We ran PBEsol on rhombohedral TaNb2W4Mo [R-3m] and found that its bulk modulus is 266 GPa.

We ran r2SCAN on cubic TiTaNbCo [F-43m] and found that its volume is 15.3 Å³/atom.